Calculated properties

Si₃C (P4̄m2), at T = 300 K
functional: r2SCAN meta-GGA
frequency below which heat is carried (50%): 135 cm-1
frequency below which heat is carried (90%): 227 cm-1

Sr7Ru4O19 (C2/m), at 300 K
functional: r2SCAN meta-GGA
frequency below which heat is carried (50%): 55 cm-1
frequency below which heat is carried (90%): 219 cm-1

SeO2 (P42/mbc), at 300 K
functional: r2SCAN+rVV10
frequency below which heat is carried (50%): 54 cm-1
frequency below which heat is carried (90%): 531 cm-1

B₂AsP (P4̄m2), at T = 300 K
functional: r2SCAN meta-GGA
frequency below which heat is carried (50%): 149 cm-1
frequency below which heat is carried (90%): 240 cm-1

CaY2O4 (Cmcm), at 300 K
functional: r2SCAN meta-GGA
frequency below which heat is carried (50%): 89 cm-1
frequency below which heat is carried (90%): 243 cm-1

SnKSb (P6₃mc), at T = 600 K
functional: r2SCAN+rVV10
frequency below which heat is carried (50%): 34 cm-1
frequency below which heat is carried (90%): 60 cm-1

Al₃Ca₃N₅ (P1̄), at T = 600 K
functional: r2SCAN meta-GGA
frequency below which heat is carried (50%): 74 cm-1
frequency below which heat is carried (90%): 401 cm-1

In₂GeS₄ (Pnma), at T = 300 K
functional: r2SCAN meta-GGA
frequency below which heat is carried (50%): 36 cm-1
frequency below which heat is carried (90%): 95 cm-1

Pt₃Sr₂O₈ (R3̄m), at T = 300 K
functional: r2SCAN meta-GGA
frequency below which heat is carried (50%): 61 cm-1
frequency below which heat is carried (90%): 169 cm-1

AuAgK₂Te₂ (P6̄m2), at T = 300 K
functional: r2SCAN+rVV10
frequency below which heat is carried (50%): 29 cm-1
frequency below which heat is carried (90%): 75 cm-1

WTeSe (P6̄m2), at T = 600 K
functional: r2SCAN+rVV10
frequency below which heat is carried (50%): 63 cm-1
frequency below which heat is carried (90%): 101 cm-1

BiSr₃As (Pmmn), at T = 300 K
functional: r2SCAN+rVV10
frequency below which heat is carried (50%): 60 cm-1
frequency below which heat is carried (90%): 130 cm-1

Sr₂P₂Se₆ (P2₁/c), at T = 600 K
functional: r2SCAN+rVV10
frequency below which heat is carried (50%): 30 cm-1
frequency below which heat is carried (90%): 79 cm-1

TiNiLa₂O₆ (P2₁/c), at T = 300 K
functional: r2SCAN+U
frequency below which heat is carried (50%): 53 cm-1
frequency below which heat is carried (90%): 176 cm-1

CrWO4 (Cmmm), at 300 K
functional: r2SCAN+U
frequency below which heat is carried (50%): 100 cm-1
frequency below which heat is carried (90%): 254 cm-1

CuLiO₂ (C2/m), at T = 300 K
functional: r2SCAN meta-GGA
frequency below which heat is carried (50%): 143 cm-1
frequency below which heat is carried (90%): 252 cm-1

beta-boron oxide, at T = 600 K
functional: r2SCAN meta-GGA
frequency below which heat is carried (50%): 190 cm-1
frequency below which heat is carried (90%): 481 cm-1

MnCu₄Si₂S₇ (C2), at T = 600 K
functional: r2SCAN meta-GGA
frequency below which heat is carried (50%): 33 cm-1
frequency below which heat is carried (90%): 58 cm-1

ZnMgSe₂ (Pmn2₁), at T = 300 K
functional: r2SCAN+rVV10
frequency below which heat is carried (50%): 47 cm-1
frequency below which heat is carried (90%): 94 cm-1

VMn₂Se₄ (C2/m), at T = 300 K
functional: r2SCAN meta-GGA
frequency below which heat is carried (50%): 53 cm-1
frequency below which heat is carried (90%): 133 cm-1

Bi₂CaTe₄ (R3̄m), at T = 300 K
functional: r2SCAN+rVV10
frequency below which heat is carried (50%): 32 cm-1
frequency below which heat is carried (90%): 70 cm-1

BaB4S7 (Pmn21), at 300 K
functional: r2SCAN meta-GGA
frequency below which heat is carried (50%): 47 cm-1
frequency below which heat is carried (90%): 295 cm-1

NbOI3 (C2), at 300 K
functional: r2SCAN+rVV10
frequency below which heat is carried (50%): 73 cm-1
frequency below which heat is carried (90%): 693 cm-1

AlIn₄AgSe₈ (P4̄2m), at T = 300 K
functional: r2SCAN+rVV10
frequency below which heat is carried (50%): 30 cm-1
frequency below which heat is carried (90%): 64 cm-1